DFT results

HfNa2Sb2 in #164 / r2SCAN / ρ 5.66 g/cc / formation energy ΔEcp relative to the most competing phases 110 meV/atom / cohesive energy Ec 3.20 eV per atom / density of states at the Fermi energy 0.09 per eV per atom
KOTl in #160 / r2SCAN+rVV10 (remark: without LO-TO splitting) / maximum zone-center phonon frequency (no LO-TO splitting) 365 cm⁻¹
Zr2RuSi2 in P4/mbm / PBEsol, quasi-harmonic to first order / average linear thermal expansion coefficient at 300 K (PBEsol) 6.9 ×10⁻⁶ K⁻¹ / linear thermal expansivity α averaged from 300 K to 1000 K using the PBEsol functional 7.5 ×10⁻⁶ K⁻¹ / GGA-PBEsol mean Grüneisen coefficient at 300 K 1.62 / isochoric thermal pressure coefficient at 300 K calculated with the PBEsol functional 3.67 MPa/K
CHf2Tl MAX phase / r2SCAN / theoretical electronic band gap 0.0 eV
InPt2Zr in #225 / r2SCAN / ρ 13.69 g/cc / formation energy ΔEcp relative to the most competing phases 57 meV/atom / cohesive energy Ec 5.77 eV per atom / density of states at the Fermi energy 0.52 per eV per atom
Rb7PaTa6O21 in R3 / HSE06 / theoretical electronic band gap 4.1 eV
Hf5N4Se4 in #10 / r2SCAN+rVV10 / ΔEf -1.8 eV per atom
AuGaS2 in #21 / PBE / ΔEf -0.3 eV per atom